First-principles data

Titanium-site niobium (Nb(Ti)) in tetragonal TiNiSi2 [P4/mmm, no. 123] (1/8 substitution) was studied in DFT-PBEsol, where its lattice constant a equals 3.784 Å, its lattice constant c equals 3.499 Å, its mean distance from the doped site to its 12 nearest neighbours equals 2.650 Å and its change in volume per atom equals 0.718 %. monoclinic ScTaO4 [Pc, no. 7] was studied in DFT-PBEsol, where its lattice constant a equals 5.011 Å, its lattice constant b equals 5.074 Å and its lattice constant c equals 5.141 Å. Within DFT (LDA), cubic ordered Sn0.5Ge0.5 [F-43m, no. 216] is found to have a lattice constant a of 6.047 Å, a density of 5.747 g/cm³, a mean distance to the nearest neighbour of 2.618 Å and a mean distance from Sn to its 4 nearest neighbours of 2.618 Å. Within DFT-PBEsol, Ta substituting for Ti in Na2CuTiS4 [P-6m2] (1 in 4) is found to have a lattice constant a of 4.018 Å, a lattice constant c of 11.67 Å, a mean distance from the doped site to its 5 nearest neighbours of 2.335 Å and a change in volume per atom of 0.385 %. Within DFT-PBEsol, titanium-site hafnium (Hf(Ti)) (site 1 of 2) in orthorhombic WTi3O8 [Cmmm, no. 65] (1/6 substitution) is found to have a lattice constant a of 6.584 Å, a lattice constant b of 6.696 Å, a lattice constant c of 5.911 Å, a mean distance from the doped site to its 6 nearest neighbours of 2.064 Å and a change in volume per atom of 2.207 %. Within DFT-PBEsol, tetragonal VMoC [I-4m2, no. 119] is found to have a lattice constant a of 4.155 Å and a lattice constant c of 8.065 Å. Oxygen-site nitrogen (N(O)) (site 2 of 6) in monoclinic ordered W0.5Mo0.5O3 [P2_1/m, no. 11] (doped with 4.17% nitrogen) was studied in rev-vdW-DF2, where its lattice constant a equals 3.851 Å, its lattice constant b equals 3.739 Å, its lattice constant c equals 14.24 Å, its mean distance from the doped site to its nearest neighbour equals 1.740 Å and its change in volume per atom equals 0.537 %. Oxygen-site fluorine (F(O)) (site 2 of 4) in tetragonal Na2La2Si3O10 [I4/mmm, no. 139] (doped with 5% fluorine) was studied in DFT-r2SCAN, where its lattice constant a equals 3.538 Å, its lattice constant c equals 29.46 Å, its mean distance from the doped site to its nearest neighbour equals 1.761 Å and its change in volume per atom equals 0.878 %. Within DFT-PBEsol, hexagonal NbCrAlC [P-6m2, no. 187] is found to have a lattice constant a of 2.976 Å, a lattice constant c of 13.17 Å, a density of 6.046 g/cm³, a mean distance to the nearest neighbour of 2.212 Å and a shortest distance between two atoms of 1.961 Å. rhombohedral Pb5S3SeTe [R3m, no. 160] was studied in DFT-PBEsol, where its lattice constant a equals 4.277 Å, its lattice constant c equals 52.35 Å, its density equals 8.043 g/cm³, its mean distance to the nearest neighbour equals 3.000 Å and its shortest distance between two atoms equals 2.960 Å. Within DFT-PBEsol, CdO [Fm-3m] is found to have a lattice constant a of 4.707 Å, a density of 8.178 g/cm³, a mean distance to the nearest neighbour of 2.354 Å and a mean distance from Cd to its 6 nearest neighbours of 2.354 Å. In the lab, it shows a = 4.7 Å and a density of 8.2386 g/cm³ (rock salt, 300 K, X-ray density). P substituting for N (site 2 of 3) in HfTi4N5 [R-3m] (1 in 20) was studied in DFT-r2SCAN, where its lattice constant a equals 3.077 Å, its lattice constant c equals 37.42 Å, its mean distance from the doped site to its 6 nearest neighbours equals 2.318 Å and its change in volume per atom equals 3.027 %. Within DFT-PBEsol, trigonal InBP2 [P3m1, no. 156] is found to have a lattice constant a of 3.600 Å, a lattice constant c of 6.311 Å, a density of 4.398 g/cm³, a mean distance to the nearest neighbour of 2.123 Å and a shortest distance between two atoms of 1.950 Å. Within DFT-PBE, tetragonal MgGeP2 [I-42d, no. 122] is found to have a lattice constant a of 5.800 Å and a lattice constant c of 10.72 Å. A 2D slab of InTeI was studied in DFT-PBE, where its lattice constant a equals 7.819 Å, its lattice constant b equals 8.523 Å and its height between the outermost atoms equals 5.085 Å. Antimony-site sulfur (S(Sb)) (site 3 of 4) in trigonal In5AlAs2Sb4 [P3m1, no. 156] (1/16 substitution) was studied in DFT-PBE, where its lattice constant a equals 4.530 Å, its lattice constant c equals 22.15 Å, its mean distance from the doped site to its 4 nearest neighbours equals 2.740 Å and its change in volume per atom equals -0.765 %.